Computed values

Within DFT (r2SCAN), NH4GaBP2O8(OH) [P21/c] is found to have a first-neighbor distance r(H–O) of 0.96 Å, a first-neighbor distance r(N–H) of 1.02 Å, a first-neighbor distance r(B–O) of 1.46 Å, a first-neighbor distance r(P–O) of 1.51 Å and a first-neighbor distance r(Ga–O) of 1.92 Å.